[DFT (r2SCAN)] amorphous In-Zn oxide (In:Zn = 5:1), O atom (bonded to 2 In and 2 Zn; 3.73 Å from the defect) at an O vacancy holding one H (charge -1; as H on metal; the missing O was bonded to 4 In; nearest metals In at 2.0 Å, In at 2.2 Å, In at 2.3 Å, In at 2.4 Å and Zn at 3.3 Å) (remark: not checked against measurements; a learned potential made the glass; it may ionize in a larger cell; metals trap two of the electrons, and in HSE06 such forms are almost never as stable as charge +1; without the cell's charged background, about 0.2 eV higher per unit of positive charge; with the core hole its sign may differ): initial-state contribution to the O 1s binding energy shift from the average over O atoms in the defect-free film = 0.04 eV, O 1s binding energy shift without final-state effects, relative to the same atom in the absence of the defect = 0.10 eV
[DFT (r2SCAN)] amorphous Ga-Zn oxide (Ga:Zn = 2:1), O atom (bonded to 3 Ga; 2.49 Å from the defect) at an O vacancy (charge +2; the missing O was bonded to 2 Ga and 1 Zn; nearest metals Ga at 1.8 Å, Zn at 2.3 Å, Ga at 2.4 Å, Ga at 3.1 Å and Ga at 3.1 Å) (remark: not checked against measurements; a learned potential made the glass; without the cell's charged background, about 0.2 eV higher per unit of positive charge; with the core hole its sign may differ): initial-state contribution to the O 1s binding energy shift from the average over O atoms in the defect-free film = 0.65 eV, O 1s binding energy shift without final-state effects, relative to the same atom in the absence of the defect = 0.29 eV
[DFT (r2SCAN)] In2O3 (amorphous), O atom (bonded to 4 In; 3.38 Å from the defect) at interstitial H (charge +1; as a hydroxyl; nearest metals In at 2.7 Å, In at 2.7 Å, In at 2.7 Å, In at 3.2 Å and In at 3.8 Å) (remark: not checked against measurements; a learned potential made the glass; the structure isn't a minimum in HSE06; without the cell's charged background, about 0.2 eV higher per unit of positive charge; with the core hole its sign may differ): initial-state contribution to the O 1s binding energy shift from the average over O atoms in the defect-free film = 0.45 eV, O 1s binding energy shift without final-state effects, relative to the same atom in the absence of the defect = 0.24 eV
[DFT (r2SCAN)] amorphous oxide of Ga and Zn in the atomic ratio 5:1, O atom (bonded to 3 Ga; 2.84 Å from the defect) at an O vacancy with one H 2.0 Å away (charge -1; as H on metal; the missing O was bonded to 3 Ga; the metals nearest to the vacant site are Ga at 1.2 Å, Ga at 1.5 Å, Ga at 2.9 Å, Ga at 3.3 Å and Ga at 3.5 Å) (remark: not checked against measurements; a learned potential made the glass; metals trap two of the electrons; includes a lasting rearrangement of the glass; without the cell's charged background, about 0.2 eV higher per unit of positive charge; with the core hole its sign may differ): initial-state contribution to the O 1s binding energy shift from the average over O atoms in the defect-free film = 0.84 eV, O 1s binding energy shift without final-state effects, relative to the same atom in the absence of the defect = 0.22 eV
[DFT (r2SCAN)] amorphous InGaZnO4 cooled from the melt at 3 K/ps, O atom (bonded to 1 In, 1 Ga and 2 Zn; 2.45 Å from the defect) at interstitial H (charge +1; as a hydroxyl; nearest metals In at 2.6 Å, In at 2.6 Å, In at 2.6 Å, Zn at 2.7 Å and Zn at 3.0 Å) (remark: not checked against measurements; a learned potential made the glass; without the cell's charged background, about 0.2 eV higher per unit of positive charge; with the core hole its sign may differ): initial-state contribution to the O 1s binding energy shift from the average over O atoms in the defect-free film = -0.09 eV, O 1s binding energy shift without final-state effects, relative to the same atom in the absence of the defect = 0.02 eV
[DFT (r2SCAN)] amorphous oxide of Ga and Zn in the atomic ratio 1:1, O atom (bonded to 3 Ga; 2.64 Å from the defect) at interstitial H (charge -1; as H on metal; nearest metals Ga at 1.5 Å, Zn at 2.1 Å, Ga at 2.7 Å, Zn at 2.9 Å and Ga at 3.1 Å) (remark: not checked against measurements; a learned potential made the glass; usually not the lowest form at this charge; includes a lasting rearrangement of the glass; without the cell's charged background, about 0.2 eV higher per unit of positive charge; with the core hole its sign may differ): initial-state contribution to the O 1s binding energy shift from the average over O atoms in the defect-free film = -0.18 eV, O 1s binding energy shift without final-state effects, relative to the same atom in the absence of the defect = -0.50 eV
[DFT (r2SCAN)] amorphous 2:3:1 indium-gallium-zinc oxide, O atom (bonded to 3 Ga; 3.71 Å from the defect) at interstitial H (charge -1; as H on metal; nearest metals In at 1.9 Å, In at 2.0 Å, Ga at 3.0 Å, Ga at 3.2 Å and In at 3.4 Å) (remark: not checked against measurements; a learned potential made the glass; the structure isn't a minimum in HSE06; usually not the lowest form at this charge; without the cell's charged background, about 0.2 eV higher per unit of positive charge; with the core hole its sign may differ): initial-state contribution to the O 1s binding energy shift from the average over O atoms in the defect-free film = 0.74 eV, O 1s binding energy shift without final-state effects, relative to the same atom in the absence of the defect = 0.22 eV
[DFT (r2SCAN)] amorphous 1:3:6 indium-gallium-zinc oxide, O atom (neighbours Ga at 1.89 Å (which has 4 O), Zn at 1.93 Å (4 O), In at 2.07 Å (6 O)), pristine, quenched model 5 (remark: not checked against measurements; a learned potential made the glass): initial-state contribution to the O 1s binding energy shift from the average over O atoms in the defect-free film = 0.11 eV
[DFT (r2SCAN)] amorphous 2:1:2 indium-gallium-zinc oxide, O atom (bonded to 1 In, 1 Ga and 1 Zn; 2.98 Å from the defect) at an O vacancy holding two H (charge +2; as one H on metal and a hydroxyl; the missing O was bonded to 3 In and 1 Zn; nearest metals Zn at 1.9 Å, In at 2.1 Å, In at 2.2 Å, Ga at 3.7 Å and In at 3.8 Å) (remark: not checked against measurements; a learned potential made the glass; without the cell's charged background, about 0.2 eV higher per unit of positive charge; with the core hole its sign may differ): initial-state contribution to the O 1s binding energy shift from the average over O atoms in the defect-free film = -0.27 eV, O 1s binding energy shift without final-state effects, relative to the same atom in the absence of the defect = -0.01 eV
[DFT (r2SCAN)] amorphous oxide of In and Zn in the atomic ratio 1:2, O atom (bonded to 1 In and 3 Zn; 2.57 Å from the defect) at an O vacancy with one H 2.5 Å away (charge -1; as H on metal; the missing O was bonded to 1 In and 3 Zn; the metals nearest to the vacant site are In at 1.6 Å, Zn at 1.8 Å, Zn at 1.8 Å, Zn at 2.1 Å and In at 3.4 Å) (remark: not checked against measurements; a learned potential made the glass; it may ionize in a larger cell; metals trap two of the electrons, and in HSE06 such forms are almost never as stable as charge +1; without the cell's charged background, about 0.2 eV higher per unit of positive charge; with the core hole its sign may differ): initial-state contribution to the O 1s binding energy shift from the average over O atoms in the defect-free film = -0.18 eV, O 1s binding energy shift without final-state effects, relative to the same atom in the absence of the defect = -0.09 eV
[DFT (r2SCAN)] amorphous 1:3:2 indium-gallium-zinc oxide, O vacancy (charge 0) (remark: not checked against measurements; a learned potential made the glass; with the core hole its sign may differ; some sites include a lasting rearrangement of the glass): site-averaged initial-state chemical shift of the O 1s binding energy (mean for neighbouring O atoms up to 4 Å from the defect, relative to their own defect-free values, 32 defect sites) = 0.01 eV, initial-state ΔEB(O 1s) (mean for the defect's O neighbors within 4 Å, referenced to the same atoms in the defect-free cell, lowest of 32 sites) = -0.30 eV, maximum over 32 defect sites of the mean initial-state O 1s core-level binding-energy shift of O atoms within 4 Å of the defect, relative to the same atoms without the defect = 0.15 eV, spread (1σ) of the initial-state O 1s BE shift among 32 sites, each the average over O atoms within 4 Å of the defect, relative to the same atoms in the defect-free structure = 0.09 eV
[DFT (r2SCAN)] amorphous In-Ga-Zn oxide (In:Ga:Zn = 1:2:1), O atom (bonded to 1 In and 2 Ga; to 1 In, 2 Ga and 1 Zn without the defect; 3.48 Å from the defect) at interstitial H (charge -1; as a hydroxyl; nearest metals Zn at 2.2 Å, Ga at 2.2 Å, In at 2.7 Å, Zn at 2.8 Å and Ga at 3.1 Å) (remark: not checked against measurements; a learned potential made the glass; metals trap two of the electrons, and in HSE06 such forms are almost never as stable as charge +1; without the cell's charged background, about 0.2 eV higher per unit of positive charge; with the core hole its sign may differ): initial-state contribution to the O 1s binding energy shift from the average over O atoms in the defect-free film = -0.11 eV, O 1s binding energy shift without final-state effects, relative to the same atom in the absence of the defect = -0.58 eV
[DFT (r2SCAN)] amorphous oxide of In and Zn in the atomic ratio 1:3, O atom (bonded to 1 In and 3 Zn; 3.80 Å from the defect) at an O vacancy (charge 0; the missing O was bonded to 3 In and 1 Zn; nearest metals In at 1.8 Å, In at 2.0 Å, Zn at 2.5 Å, In at 2.7 Å and In at 3.5 Å) (remark: not checked against measurements; a learned potential made the glass; it may ionize in a larger cell; with the core hole its sign may differ): initial-state contribution to the O 1s binding energy shift from the average over O atoms in the defect-free film = -0.11 eV, O 1s binding energy shift without final-state effects, relative to the same atom in the absence of the defect = 0.09 eV
[DFT (r2SCAN)] amorphous oxide of In and Ga in the atomic ratio 2:1, O atom (bonded to 3 In and 1 Ga; 3.73 Å from the defect) at interstitial H (charge +1; as a hydroxyl; nearest metals In at 2.5 Å, In at 2.7 Å, Ga at 2.7 Å, In at 2.7 Å and In at 2.9 Å) (remark: not checked against measurements; a learned potential made the glass; without the cell's charged background, about 0.2 eV higher per unit of positive charge; with the core hole its sign may differ): initial-state contribution to the O 1s binding energy shift from the average over O atoms in the defect-free film = 0.29 eV, O 1s binding energy shift without final-state effects, relative to the same atom in the absence of the defect = 0.08 eV
[DFT (r2SCAN)] amorphous Ga-Zn oxide (Ga:Zn = 1:5), O atom (bonded to 3 Ga; 3.87 Å from the defect) at interstitial H (charge +1; as a hydroxyl; nearest metals Ga at 2.5 Å, Zn at 2.6 Å, Zn at 2.9 Å, Zn at 2.9 Å and Zn at 3.0 Å) (remark: not checked against measurements; a learned potential made the glass; without the cell's charged background, about 0.2 eV higher per unit of positive charge; with the core hole its sign may differ): initial-state contribution to the O 1s binding energy shift from the average over O atoms in the defect-free film = 0.52 eV, O 1s binding energy shift without final-state effects, relative to the same atom in the absence of the defect = 0.18 eV
[DFT (r2SCAN)] amorphous In-Ga oxide (In:Ga = 1:5), O atom (bonded to 1 In and 3 Ga; to 1 In and 2 Ga without the defect; 2.46 Å from the defect) at interstitial H (charge -1; as H on metal; nearest metals Ga at 1.9 Å, In at 1.9 Å, Ga at 3.0 Å, Ga at 3.2 Å and Ga at 3.5 Å) (remark: not checked against measurements; a learned potential made the glass; usually not the lowest form at this charge; without the cell's charged background, about 0.2 eV higher per unit of positive charge; with the core hole its sign may differ): initial-state contribution to the O 1s binding energy shift from the average over O atoms in the defect-free film = -0.54 eV, O 1s binding energy shift without final-state effects, relative to the same atom in the absence of the defect = -0.25 eV